PdPtAg2 (space group No. 22) / RPA@r2SCAN / mixing enthalpy with respect to I41/amd PdAg and I41/amd PtAg 2.340 meV/atom